Simulation summary

PBEsol+DMFT gives trigonal NbMo$_2$Se$_4$Te$_2$ (P3m1, No. 156) a largest paramagnetic-state d-shell local moment at long times of 0.279 μB, a maximum instantaneous local moment of a d shell of 1.770 μB and a QP mass enhancement of 1.133. PBEsol+DMFT gives orthorhombic CrSBr (Pmmn, No. 59) a largest paramagnetic-state d-shell local moment at long times of 3.130 μB and a maximum instantaneous local moment of a d shell of 3.333 μB. PBEsol+DMFT predicts that FeSi (Pm-3m) (-1.5% uniaxial strain along [001]) has a largest paramagnetic-state d-shell local moment at long times of 0.103 μB, a maximum instantaneous local moment of a d shell of 1.547 μB and a QP mass enhancement of 1.291. PBEsol+DMFT predicts that tetragonal lithium barium copper oxide LiBa$_2$CuO$_4$ (P4/mmm, No. 123) has a largest paramagnetic-state d-shell local moment at long times of 0.000 μB and a maximum instantaneous local moment of a d shell of 0.795 μB. PBEsol+DMFT predicts that PdPtSi (P4/nmm) has a largest paramagnetic-state d-shell local moment at long times of 0.018 μB, a maximum instantaneous local moment of a d shell of 0.729 μB and a QP mass enhancement of 1.012. PBEsol+DMFT gives monoclinic intermetallic CoPdAu$_2$Sn$_4$ (C2/m, No. 12) a largest paramagnetic-state d-shell local moment at long times of 0.254 μB, a maximum instantaneous local moment of a d shell of 1.384 μB and a QP mass enhancement of 1.206. PBEsol+DMFT gives hexagonal intermetallic Re$_3$Co (P6$_3$/mmc, No. 194) a largest paramagnetic-state d-shell local moment at long times of 0.202 μB, a maximum instantaneous local moment of a d shell of 1.462 μB and a QP mass enhancement of 1.175. PBEsol+DMFT predicts that L10 VRh has a largest paramagnetic-state d-shell local moment at long times of 0.371 μB, a maximum instantaneous local moment of a d shell of 1.912 μB and a QP mass enhancement of 1.353. PBEsol+DMFT predicts that tetragonal zirconium vanadium carbide Zr$_4$VC$_4$ (I4/m, No. 87) has a largest paramagnetic-state d-shell local moment at long times of 0.595 μB, a maximum instantaneous local moment of a d shell of 1.880 μB and a QP mass enhancement of 1.346. PBEsol+DMFT predicts that hexagonal tantalum iron phosphide Ta$_6$FeP$_2$ (P-62m, No. 189) (applied [1-100]–[11-20] shear of +2.25%) has a largest paramagnetic-state d-shell local moment at long times of 0.183 μB, a maximum instantaneous local moment of a d shell of 1.732 μB and a QP mass enhancement of 1.061. PBEsol+DMFT predicts that hexagonal strontium manganese nitride Sr$_3$MnN$_3$ (P6$_3$/m, No. 176) has a largest paramagnetic-state d-shell local moment at long times of 1.751 μB, a maximum instantaneous local moment of a d shell of 2.316 μB and a QP mass enhancement of 3.151. PBEsol+DMFT predicts that Ta5Nb2 (I4/mmm) has a largest paramagnetic-state d-shell local moment at long times of 0.126 μB, a maximum instantaneous local moment of a d shell of 1.738 μB and a QP mass enhancement of 1.035. PBEsol+DMFT predicts that V6NO (R-3) (on the lattice of Ti6NO) has a largest paramagnetic-state d-shell local moment at long times of 0.507 μB, a maximum instantaneous local moment of a d shell of 2.024 μB and a QP mass enhancement of 1.649. PBEsol+DMFT predicts that post-perovskite Fe2O3 (Cmcm) (-2.4% biaxial strain in the (001) plane, other dimensions held) has a largest paramagnetic-state d-shell local moment at long times of 4.716 μB and a maximum instantaneous local moment of a d shell of 4.742 μB. PBEsol+DMFT predicts that hexagonal manganese boride MnB$_2$ (P6/mmm, No. 191) (+1.2% uniaxial deformation along [0001]) has a largest paramagnetic-state d-shell local moment at long times of 1.581 μB and a maximum instantaneous local moment of a d shell of 2.344 μB. PBEsol+DMFT predicts that orthorhombic intermetallic MnPt$_4$CoNi$_3$ (Imm2, No. 44) has a largest paramagnetic-state d-shell local moment at long times of 3.532 μB and a maximum instantaneous local moment of a d shell of 3.709 μB.